{"formula": "bare W(110)", "case": "reaction Ru(tmm)(CO)3 → C7H5O3Ru* + H* (by C-H scission; Ru(tmm)(CO)3 = tricarbonyl(trimethylenemethane)ruthenium) at a full inhibitor layer of butanethiol (bound by BuSH → C4H9* + S* + ½ H2; 2.7 per nm²), 1.48 nm² cell", "xc": "r²SCAN+rVV10", "remark": "an unconfirmed saddle; the inhibitors move aside, over an unknown barrier", "Bader charge of the reacting W atom at the transition state [e]": 0.35, "Bader charge of the reacting C atom at the transition state [e]": -0.49, "Bader charge of the reacting H atom at the transition state [e]": -0.11}